Calculated properties

| compound | space group | case | functional | remark | work function Φ [eV] | observed |
|---|---|---|---|---|---|---|
| VNbC2 | P-6m2 | (11-20) surface, 8.8 Å film | RPBE | - | 3.5 | - |
| (100) GaAl5 surface | C2/m, no. 12 | 18.1 Å thick | PBE+rVV10L | - | 4.3 | - |
| (10-10) RhCo surface | R-3m, no. 166 | 3.8 Å thick | DFT-PBE | - | 4.7 | - |
| (001) WAl12 surface | Im-3, no. 204 | 7.6 Å thick | DFT-PBE | - | 4.1 | - |
| GdPt3 | - | (111)-oriented film, thickness t ≈ 9 Å | DFT-r2SCAN | - | 4.2 | - |
| ZrPtS2Se2 | - | Cl replacing Se (Cl_Se) (next to 1 Pt and 2 Zr) in a sheet, x_Cl = 8.33% | DFT-r2SCAN | doubtful | 6.1 | - |
| HfZrSe2Te2 | P2/m | sheet, 2 layers | rVV10 | - | 5.1 | - |
| L12 TiZn3 | Pm-3m | (111) surface, 11.1 Å film | MS2 | - | 3.9 | - |
| PtNiSe2 | R3m, no. 160 | nanosheet, 4-layer-thick film | PBE+D3(BJ) | doubtful | 5.0 | - |
| NbCoTe2 | P21/c, no. 14 | nanosheet, 1L nanosheet | DFT-r2SCAN | - | 4.5 | - |
| Li | Fm-3m | (001) surface, 4.3 Å film | DFT-r2SCAN | - | 3.3 | Li (phase not stated): work function = 2.9 eV (polycrystal, not well substantiated, field emission) |
| (11-20) yttrium disilicide surface | P6/mmm, no. 191 | 6.1 Å thick | DFT-PBEsol | - | 4.1 | YSi2 (phase not stated): work function = 3.26 eV |
| Pt2Si3 | P63/mmc | (0001) surface, 12.0 Å film | rSCAN | - | 4.4 | - |
| Ta2NbC3 | Immm | (010) surface, 4.5 Å film | DFT-PBE | - | 3.3 | - |
| (001) W2MoSi6 surface | C222, no. 21 | 13.2 Å thick | DFT-PBE | - | 4.2 | - |
| (10-10) epsilon-tantalum nitride surface | P-62m, no. 189 | 11.9 Å thick | DFT (LDA) | - | 4.6 | TaN (phase not stated): work function = 4.3 eV (film, approximate, gate metal) |